Calculated properties

RPBE//r2SCAN+rVV10 predicts that the removal of one surface atom as SiH3(g) on clean p(2×2)-reconstructed Si(100) surface with asymmetric (buckled) dimers after uptake of 13.5 H atoms/nm² (lateral cell area of 1.18 nm²) (remark: not checked against measurements; a rebuilt layer, which a real surface needn't reach; an upper bound) has an E_removal (easiest site found, any ligands from the surface) of 2.61 eV. HSE06 on r2SCAN geometries gives an O atom (bonded to 2 Ga and 2 Zn; to 2 Ga and 1 Zn without the defect; 3.24 Å from the defect) at an O vacancy (charge +2; the missing O was bonded to 1 Ga and 2 Zn; nearest metals Zn at 2.3 Å, Zn at 3.0 Å, Ga at 3.4 Å, Zn at 3.5 Å and Ga at 3.6 Å) in am-InGaZnO4 (remark: such values missed their lab check; a learned potential made the glass; includes a lasting rearrangement of the glass) a ¹⁷O NMR quadrupolar coupling parameter C_Q of 2.29 MHz. LAK on r2SCAN geometries predicts that an O atom (bonded to 3 In and 1 Zn at 1.96 to 2.42 Å) in amorphous In-Ga-Zn oxide (In:Ga:Zn = 2:1:1) (defect-free, quenched sample 6) (remark: such values missed their lab check; a learned potential made the glass) has a ¹⁷O NMR quadrupolar coupling parameter C_Q of 3.06 MHz. ωB97M-V//r2SCAN+rVV10 gives a full inhibitor layer of 1,2,4-triazole (bound by triazole + OH* → C2H2N3* + H2O) on OH-terminated amorphous SiO2 (4.1 OH nm⁻²) (grafting density 3.4 molecules/nm², 1.45 nm² simulation cell) (remark: r2SCAN+rVV10 missed its lab check on layers' densities and losses; one patch of a glass that a learned potential made; the full layer is unfavourable at 200 °C and 100 Pa; the slab has a lower form; this layer may not form) an average reaction energy per molecule of 0.41 eV and a reaction energy for re-adsorption of the most weakly bound molecule of 0.57 eV. scalar-relativistic r2SCAN predicts that an isolated neutral Sc–Hf atom pair (putative electronic ground state) has a HOMO energy at 1.3 Å of -2.80 eV, a HOMO energy at 1.4 Å of -2.66 eV, a HOMO energy at 1.5 Å of -2.70 eV, a HOMO energy at 1.6 Å of -2.54 eV, a HOMO energy at 1.8 Å of -2.67 eV and a HOMO energy at 2 Å of -2.86 eV. rev-vdW-DF2 on r2SCAN+rVV10 geometries gives the reaction B-O + HF → B-F + H-O of one molecule with one B-O bond in borophosphosilicate glass with a 3:2:14 molar ratio of boron to phosphorus to silicon (model composition Si28B6P4O75) (at a single typical bond 1.36 Å long, where the attacked boron has 3 B–O bonds and the leaving oxygen has 1 O–B and 1 O–Si bonds 127° apart) (remark: barely checked against measurements; the glass is a bond-switching model; probably about 0.2 eV too low, to judge by coupled cluster on molecules; the attacked bond doesn't fully break) a transition state energy E_TS (referenced to the free gas and pristine glass) of 0.89 eV and a barrier height from the molecule's lowest-energy configuration adjacent to the bond of 1.50 eV. rev-vdW-DF2 gives acac/Ru(10-11) (0.93 nm² cell, acac: acetylacetonate) (remark: not checked against measurements) a ΔE_f per adsorbate at θ = 1.1 nm⁻² (ref. CH4(g), H2O(g), H2(g)) of 2.97 eV, a ΔE_f per adsorbate at θ = 2.2 nm⁻² (ref. CH4(g), H2O(g), H2(g)) of 3.24 eV, a ΔE_f per adsorbate at θ = 3.2 nm⁻² (ref. CH4(g), H2O(g), H2(g)) of 3.73 eV and a ΔE_f per adsorbate at θ = 4.3 nm⁻² (ref. CH4(g), H2O(g), H2(g)) of 4.39 eV. r²SCAN gives an In atom (bonded to 6 O; to 5 O without the defect; 3.81 Å from the defect) at an O vacancy holding one H (charge -1; as H on metal; the missing O was bonded to 1 In, 2 Ga and 1 Zn; nearest metals Ga at 1.3 Å, In at 1.7 Å, Zn at 2.7 Å, Ga at 3.1 Å and Zn at 3.3 Å) in amorphous In-Ga-Zn-O (In:Ga:Zn = 2:1:3) (remark: such values missed their lab check, which had only other elements; a learned potential made the glass; metals trap two of the electrons, and in HSE06 such forms are almost never as stable as charge +1) a C_Q (e²qQ/h) of ¹¹⁵In of 171 MHz and an asymmetry parameter η of the electric field gradient tensor of 0.86.